First-principles data

Compound & Space group & Case & experiment & Functional & Remark & Result \\
\hline
hexagonal WMoN$_4$ & P-6m2, No. 187 & +3% (11-20) biaxial strain, out-of-plane dimension fixed & - & HSE06 & - & calculated band gap 1.35 eV \\
C2H9N4O4As & Cc & at 0.5 GPa & - & r2SCAN+D3(BJ) & - & lowest optical phonon at the zone centre (negative if imaginary) 36.77 cm⁻¹ \\
trigonal Hg$_2$Mg$_2$SSe$_3$ & P3m1, No. 156 & - & - & PBEsol & - & shear modulus (Hill average) 14.29 GPa; Young's modulus (Hill average) 39.23 GPa; elastic constant C11 72.19 GPa; elastic constant C12 45.41 GPa; elastic constant C13 37.07 GPa; elastic constant C33 77.97 GPa \\
orthorhombic Zr$_3$MnO & Cmcm, No. 63 & - & - & PET-MAD-S 1.6 (machine-learned potential) & - & bulk modulus 143 GPa \\
TiMnGaC & P-6m2 & - & - & r2SCAN & - & density of states within about 0.2 eV of the Fermi level 0.535 states/eV per atom; spin polarisation near the Fermi level -33.88 %; largest spin moment on one atom 1.939 μB \\
trigonal Pb$_3$GeSn$_2$ & P3m1, No. 156 & - & - & mBEEF & doubtful: it includes the strain energy of another functional's geometry & formation energy 0.14 eV per atom \\
monoclinic Sn$_4$S$_3$Te & C2/m, No. 12 & - & - & PET-OMat-S (machine-learned potential) & - & lowest optical phonon at the zone centre (negative if imaginary) -60.18 cm⁻¹ \\
monoclinic IrTl$_4$S$_4$ & C2/m, No. 12 & - & - & PBEsol & - & mean distance from the Tl site to its first shell of neighbours 3.300 Å \\
cubic PbCaCs$_2$Br$_6$ & Fm-3m, No. 225 & - & - & r2SCAN & - & formation energy -1.97 eV per atom \\
TiS2 & R-3m & - & - & rev-vdW-DF2 & - & density of states within about 0.2 eV of the Fermi level 0.162 states/eV per atom; mean Fermi velocity 2.961 10⁵ m/s \\
Sc5GaAs6 & P4/mmm & - & - & r2SCAN & - & volume 20.6 Å³ per atom \\
orthorhombic Mo$_5$Ge & Cmmm, No. 65 & - & - & r2SCAN & doubtful: the average over energy may be far from the value at the Fermi level itself, and can even change the other way & density of states within about 0.2 eV of the Fermi level 0.785 states/eV per atom \\
S & C2221 & - & S (Fddd): band gap = 2.65 eV (direct) & QSGW & - & calculated band gap 3.29 eV \\
cubic VKN$_2$ & Fd-3m, No. 227 & - & - & mBEEF & - & volume 17.3 Å³ per atom \\
rhombohedral Cd$_3$Zn$_2$S$_3$Te$_2$ & R3m, No. 160 & - & - & PET-OMAD-S (machine-learned potential) & - & elastic constant C44 16.22 GPa; Poisson's ratio (Hill average) 0.340; longitudinal speed of sound in a polycrystal 3.885 km/s; transverse speed of sound in a polycrystal 1.911 km/s; elastic Debye temperature 215.8 K \\
triclinic C$_{46}$H$_{26}$Br$_6$N$_8$O$_{12}$ & P-1, No. 2 & pressure: 1.5 GPa & - & HSE06+D3(BJ) & - & volume 10.5 Å³ per atom \\
monoclinic NiPdZr$_2$Si$_4$ & Pm, No. 6 & - & - & PET-OMat-S (machine-learned potential) & - & lowest optical phonon at the zone centre (negative if imaginary) -29.64 cm⁻¹ \\
KBa2O6I & R-3 & - & - & HSE06 & - & calculated smallest direct gap 5.202 eV; median energy of the optical transitions 11.77 eV \\
orthorhombic Fe$_2$Te & Cmcm, No. 63 & - & - & HISS & - & magnetic moment 1.94 μB per atom \\
rhombohedral BiIn$_2$Se & R-3m, No. 166 & - & - & HSE06 & doubtful & density of states within about 0.2 eV of the Fermi level 0.311 states/eV per atom \\
intermetallic Eu3ScPt4 & P4/mmm, #123 & - & - & PBEsol & - & lowest optical phonon at the zone centre (negative if imaginary) 36.36 cm⁻¹ \\
Rh2CoCuAl4 & R-3m & - & - & PET-OMat-S (machine-learned potential) & - & volume 13.1 Å³ per atom \\
trigonal GaInAs$_2$ & P3m1, No. 156 & - & - & r2SCAN & - & volume 25.6 Å³ per atom \\
tetragonal AuIn$_3$Sb$_4$ & P4/mmm, No. 123 & - & - & LDA & - & density of states within about 0.2 eV of the Fermi level 0.531 states/eV per atom \\